DFT results

Q: What does vdW-DF-cx give for SiSTe (P21/c)?
A: The harmonic mean of the directional hole effective masses is 1.634 m_0.

Task: estimate the HSE06 result for CuInSnTe$_{4}$ (I$\bar{4}$, No. 82).
Answer: ΔH$_{f}$ -0.32 eV atom⁻¹

Q: What does GGA-PBEsol give for the Ag$_{2}$PO$_{4}$ (001) surface (Fddd, No. 70) (d$_{slab}$ = 14.8 Å)?
A: The average DOS within approximately ±0.2 eV of the Fermi level is 0.483 states/eV per atom.

Task: estimate the HSE06 result for the Mo$_{2}$Rh$_{2}$Pt$_{5}$ (100) surface (C2/m, No. 12) (d$_{slab}$ = 12.4 Å) (remark: doubtful: it includes the strain energy of another functional's geometry).
Answer: γ$_{surf}$ 2.31 J/m2

Task: estimate the LAK result for the MgHf$_{2}$O$_{5}$ (001) surface (Cmcm, No. 63) (d$_{slab}$ = 10.4 Å).
Answer: electron affinity (EA) 1.79 eV

Q: What does HSE06 give for a neutral Zn interstitial in Zn4S3Te (Amm2) (32-atom cell)?
A: The calculated widest gap in the density of states around E$_{F}$ is 1.298 eV and the calculated HOMO-LUMO energy gap ΔE$_{HL}$ is 1.298 eV.

Q: What does GGA-PBEsol give for a Na$_\text{K}$ (q = 0) center (20-fold site) in ordered K$_{1.5}$Na$_{0.5}$PO$_{3}$F (P$\bar{3}$m1, No. 164) (28 atoms per supercell, pure elements as reference)?
A: The E$_{f}$ is 0.34 eV.

Q: What does HSE06 give for Cd2Hg2STe3 (Cm)?
A: The calculated E$_{g}$ is 0.31 eV.

Task: estimate the optB88-vdW result for a Ti$_\text{Hf}$ center in Hf$_{6}$CN (P$\bar{3}$1c, No. 163) (substituted fraction x = 1/24).
Answer: average DOS within approximately ±0.4 eV of the Fermi level 0.722 states/eV per atom

Q: What does HLE16 give for a Cd$_\text{Lu}$ center in fergusonite LuNbO$_{4}$ (C2/c, No. 15) (substituted fraction x = 1/4)?
A: The net spin magnetic moment per cell is 1.004 Bohr magnetons and the max. atomic spin moment m$_{s}$ is 0.099 Bohr magnetons.

Task: estimate the GGA-PBEsol result for a Cs$_\text{Ba}$ center in Ba$_{2}$LaTaO$_{6}$ (R$\bar{3}$, No. 148) (12.5% Cs substitution).
Answer: net spin magnetic moment per cell 1 Bohr magnetons and max. atomic spin moment m$_{s}$ 0.056 Bohr magnetons

Task: estimate the GGA-PBEsol result for the (101) surface of Fe2Ir3Zn (P4/mmm) (5.2 Å film).
Answer: net spin moment 1.01 μB/atom